DFT-r2SCAN predicts that NbCoSi(001) surface (P4/nmm, tetragonal) (6.2 Å thick film) has a work function of 3.4 eV.